{"compound": "trigonal Bi4PbTe7", "space_group": "P-3m1", "method": "optB86b-vdW", "average volume per atom [Å3/atom]": 35}